According to r2SCAN+U, rhombohedral GeMnO6Ti2 [R3] has a Ge 4p electron count per atom (filled states) of 1.1, a VBM-referenced center of mass of the occupied Ge 4p partial DOS of -4.94 eV, an O 2p electron count per atom (filled states) of 5.0 and a VBM-referenced center of mass of the occupied O 2p partial DOS of -4.39 eV.

At the DFT (r2SCAN) level, orthorhombic SnZn2Zr2 [Cmmm] shows a Sn 5p electron count per atom (filled states) of 3.2 and an occupied Sn 5p band centre relative to EF of -3.44 eV.